Simulation summary

In<sub>3</sub>AsSe<sub>3</sub> [Cm] by r2SCAN+rVV10 -> average partial charge on indium by Bader partitioning 1.02 e, average partial charge on arsenic by Bader partitioning -0.84 e, average partial charge on selenium by Bader partitioning -0.74 e
CaInGaBi [Pmmm] by r2SCAN+rVV10 -> E<sub>f</sub> -0.4 eV per atom
ZnMnCr2F8 [C2/m] by r2SCAN+U -> electron effective mass for density of states calculations 0.46 m_0, conduction-band effective DOS at 300 K 7.9e+18 cm⁻³, energy separation to the next conduction band of the same spin 0.40 eV, energy separation to the opposite-spin conduction band minimum 0.02 eV, m<sub>h</sub> 46 m_0, valence band DOS mass 26 m_0
Hf<sub>4</sub>Ni<sub>3</sub>P<sub>8</sub> [P-4m2] by r2SCAN meta-GGA -> average Bader volume of Hf 12.4 Å3, average Bader volume of Ni 10.8 Å3, average Bader volume of P 17.4 Å3
Pt<sub>5</sub>Cu<sub>7</sub> [P2] by r2SCAN meta-GGA -> Pt 5d PDOS at E<sub>F</sub> (states/eV/Pt atom) 0.52, Cu 3d PDOS at E<sub>F</sub> (states/eV/Cu atom) 0.13
Li<sub>5</sub>Fe<sub>5</sub>Si<sub>7</sub>O<sub>24</sub> [P1] by r2SCAN+U -> b-axis hole effective mass 3.2 m_0, hole effective mass at 3° from the normal to the ab plane 14 m_0
Sc<sub>5</sub>Ag [P4/mmm] by r2SCAN meta-GGA -> atomic volume 23 Å³ per atom
Th<sub>2</sub>Ta<sub>6</sub>O<sub>19</sub> [P6<sub>3</sub>/mcm] by r2SCAN meta-GGA -> effective hole mass parallel to the ab plane 3.2 m_0, hole effective mass along c 24 m_0